Computed values

We ran GW (G0W0 from PBEsol) on monoclinic Pb2GeF8 in C2/m, #12 and found that its calculated bandgap is 7.34 eV.
We ran GGA-PBEsol on rhombohedral ZnPbIn2Cl6 in R-3, #148 and found that its calculated bandgap is 2.35 eV.
We ran r²SCAN-L on orthorhombic ordered Ta0.6Nb0.4C in Immm, #71 (+2.25% biaxial strain in (010), no Poisson relaxation) and found that its calculated bandgap is 0.00 eV.
When tetragonal Ga2Co2Ce in I4/mmm, #139 is calculated with PBEsol+SOC, the calculated bandgap is 0.00 eV.
We ran GGA-PBEsol on tetragonal In2CaTe4 in I422, #97 and found that its calculated bandgap is 0.55 eV.
When CoCu2In3 in P-3m1 is calculated with PBEsol+DMFT, the calculated bandgap is 0.00 eV.
When Pb4Sb6S13 in P1 (at 1 GPa) is calculated with HISS+SOC, the calculated bandgap is 1.63 eV.
When monoclinic Pt2ZrS4Te2 in C2/m, #12 is calculated with HSE, the calculated bandgap is 0.57 eV.